Compound & Case & Functional & net Bader charge of the adsorbate [e] & Adsorbate-induced work function change [eV] & Wavenumber of the stiffest harmonic adsorbate mode [cm^-1] \\
\hline
IrF6 adsorbed on Ir(211) precovered with 5.5 H per nm² & 1.09 nm² cell & rev-vdW-DF2 & -1.09 & 1.44 & 639 \\